crystal, case, method, remark, energy of the transition state relative to the gas-phase reactant [eV]
reaction Ru(cymene)(chd)* → Ru(chd)* + cymene* on Ru(10-15) precovered with 5.9 NH per nm², "1.69 nm² cell, chd: 1,3-cyclohexadiene, cymene: p-cymene", optB88-vdW//rev-vdW-DF2, "the same calculation in rev-vdW-DF2 missed its lab check on clean surfaces' barriers; the barrier may be far too high, as the path may not begin at the reactant's lowest pose; the layer rearranges into a higher form than its reference, and a lower one may exist; the search may have missed a lower arrangement of the layer", -1.26